Calculated properties

| Compound | Case | Functional | Remark | Result |
|---|---|---|---|---|
| amorphous hydrogenated silicon nitride (SiN:H) with 20 atomic percent hydrogen (simulation cell Si₄₄N₆₂H₂₆) | reaction Si-N + HBr → Si-Br + H-N of one molecule with one Si-N bond, at one 1.74 Å bond picked for a low transition state, with the attacked Si bonded to 4 N, and the leaving N to 1 H and 2 Si at angles of 115° and 124° to the bond, before the molecule comes | r²SCAN+rVV10 | the glass is a bond-switching model | atoms-in-molecules (AIM) charge on the Si undergoing attack 3.06 e; q_Bader(leaving N) -1.96 e |
| organosilicate glass (SiCOH) with 25% of its bridges as Si-CH₂-Si (Si₃₂C₁₆O₄₈H₃₂ model) | reaction Si-C + NH3 → Si-NH2 + H-C of one molecule with one Si-C bond, one representative site, still adsorbate-free, r(Si–C) = 1.87 Å, first shell of attacked Si: 2 O + 2 C, of leaving C: 2 H + 2 Si, at 109°, 110° and 111° from the C–Si bond | r²SCAN+rVV10 | the glass is a bond-switching model | atoms-in-molecules (AIM) charge on the Si undergoing attack 3.04 e; q_Bader(leaving C) -1.44 e |
| hydrogenated amorphous silicon carbon nitride (SiCN:H) with 39 at.% H (model composition Si₃₆N₂₂C₂₈H₅₄) | reaction Si-H + NH3 → Si-NH2 + H2 of one molecule with one Si-H bond, at one 1.49 Å bond picked as typical, with the attacked Si bonded to 2 H and 2 C, and the leaving H to 1 Si, with the molecule beside it, before it reacts | r²SCAN+rVV10 | the glass is a bond-switching model | atoms-in-molecules (AIM) charge on the Si undergoing attack 2.71 e; q_Bader(leaving H) -0.68 e; partial charge (Bader) on the molecule's N -1.18 e; Bader charge on the transferred H atom 0.39 e |
| non-crystalline SiC hydrogenated to 42 at.% H (cell formula Si₄₀C₄₄H₆₀) | reaction Si-H + H2 → Si-H + H2 of one molecule with one Si-H bond, at one 1.48 Å bond picked as typical, with the attacked Si bonded to H at 1.48, C at 1.84, C at 1.88 and C at 1.95 Å, and the leaving H to 1 Si, with the molecule beside it, before it reacts | r²SCAN+rVV10 | the glass is a bond-switching model | atoms-in-molecules (AIM) charge on the Si undergoing attack 2.71 e; q_Bader(leaving H) -0.67 e; Bader charge on the attacking H atom of the molecule 0.01 e; Bader charge on the transferred H atom -0.03 e |
| organosilicate glass (SiCOH) with two methyl groups to three Si (modelled as Si27C18O45H54) | reaction Si-CH3 + NH3 → Si-NH2 + CH4 of one molecule with one Si-CH3 bond, at one 1.83 Å bond picked for a low transition state, with the attacked Si bonded to 3 O and 1 C, and the leaving C to 3 H and 1 Si at angles of 110°, 110° and 113° to the bond, at the transition state | r²SCAN+rVV10 | the glass is a bond-switching model | atoms-in-molecules (AIM) charge on the Si undergoing attack 3.19 e; q_Bader(leaving C) -0.45 e; partial charge (Bader) on the molecule's N -1.51 e; Bader charge on the transferred H atom 0.46 e |
| organosilicate glass (SiCOH) with one methyl group to each Si (modelled as Si22C22O33H66) | reaction Si-CH3 + H2 → Si-H + CH4 of one molecule with one Si-CH3 bond, at one 1.84 Å bond picked as typical, with the attacked Si bonded to 3 O and 1 C, and the leaving C to 3 H and 1 Si at angles of 111°, 111° and 111° to the bond, in the product | r²SCAN+rVV10 | the glass is a bond-switching model | atoms-in-molecules (AIM) charge on the Si undergoing attack 3.13 e; Bader charge on the attacking H atom of the molecule -0.67 e |
| organosilicate glass (SiCOH) with one methyl group to three Si (modelled as Si30C10O55H30) | reaction Si-O + HF → Si-F + H-O of one molecule with one Si-O bond, at one 1.63 Å bond picked for a low transition state, with the attacked Si bonded to 4 O, and the leaving O to 2 Si at an angle of 127° to the bond, at the transition state | r²SCAN+rVV10 | the glass is a bond-switching model | atoms-in-molecules (AIM) charge on the Si undergoing attack 3.27 e; q_Bader(leaving O) -1.57 e; partial charge (Bader) on the molecule's F -0.80 e; Bader charge on the transferred H atom 0.69 e |
| a-SiO₂ after densification | reaction Si-O + HF → Si-F + H-O of one molecule with one Si-O bond, prior to gas exposure, at one typical 1.62 Å bond between the Si to be attacked (bound to 4 O) and the leaving O (bound to 2 Si, bond angle 139°) | r²SCAN+rVV10 | the glass is a bond-switching model | atoms-in-molecules (AIM) charge on the Si undergoing attack 3.27 e; q_Bader(leaving O) -1.64 e |
| amorphous SiO₂ containing one OH for every six silicon atoms (simulated as Si₃₆O₇₅H₆) | reaction Si-OH + H2O → Si-OH + H2O of one molecule with one Si-OH bond, at one 1.6 Å bond picked as typical, with the attacked Si bonded to 4 O, and the leaving O to 1 H and 1 Si at an angle of 126° to the bond, in the product | r²SCAN+rVV10 | the glass is a bond-switching model | atoms-in-molecules (AIM) charge on the Si undergoing attack 3.26 e; partial charge (Bader) on the molecule's O -1.46 e |